{"compound": "cubic CrRh₇", "space_group": "Fm3̄m", "method": "DFT (r2SCAN)", "electrons per atom (filled shells, Cr 3d)": 4.8, "band centre from the Fermi level (filled shells, Cr 3d) [eV]": -2.40, "electrons per atom (filled shells, Rh 4d)": 8.2, "band centre from the Fermi level (filled shells, Rh 4d) [eV]": -3.11}